Formula	Space group	System	Method	Remark	Result	experimental value
Ca3Fe2CuO8	Pmmm	-	PBEsol	-	cell volume per atom 10.9 Å³/atom	-
Cs<sub>3</sub>PbSb<sub>3</sub>	Cm	-	r2SCAN	-	cell volume per atom 46.3 Å³/atom	-
MgZnCo4S8	F-43m	-3% biaxial strain in the (111) plane	r2SCAN	-	cell volume per atom 15.5 Å³/atom	-
La4SbAs2Te	P2/m	-	HSE12	without LO-TO splitting	ω<sub>max</sub>(Γ) 168 cm⁻¹	-
ZrNi<sub>2</sub>Sn	P6<sub>3</sub>/mmc	-	SevenNet-l3i5 (machine-learned potential)	-	frequency of the lowest Γ-point optical mode (negative values denote imaginary frequencies) 72.11 cm⁻¹	-
ferrous sulfide	P-6m2	using the TiS cell parameters	LDA	-	D(E) averaged from about 0.2 eV below to about 0.2 eV above E<sub>F</sub> 0.883 states/eV per atom; average Fermi velocity 3.462 10⁵ m/s; degree of spin polarisation around E<sub>F</sub> -14.50 %; largest on-site spin moment 2.397 μB	unstrained FeS (hexagonal): ordered moment = 4 μB (for Fe, neutron diffraction)
MgLaNi<sub>4</sub>	F-43m	(001)-plane biaxial strain: +3%, cell clamped out of plane	r2SCAN	-	mean NN distance 2.643 Å; min. Mg–1NN distance 2.936 Å; largest Mg–ligand distance in the first coordination shell 3.124 Å	-
Pt<sub>3</sub>Co<sub>4</sub>Ni	Pm	-	r2SCAN	doubtful: it includes the strain energy of another functional's geometry	heat of formation -0.08 eV atom⁻¹	-
MgCd<sub>2</sub>Sn<sub>2</sub>Se<sub>5</sub>	R-3m	-	mBEEF	-	cell volume per atom 24.3 Å³/atom	-
copper indium telluride	Pmn2<sub>1</sub>	-	PET-MAD-S 1.6 (machine-learned potential)	-	frequency of the lowest Γ-point optical mode (negative values denote imaginary frequencies) 37.70 cm⁻¹	-
TbHO2	P21/m	-	HSE06	-	calculated E<sub>gap</sub> 4.53 eV	-
HfPd<sub>6</sub>Al	Amm2	-	PET-MAD-S 1.6 (machine-learned potential)	-	cell volume per atom 15.2 Å³/atom	-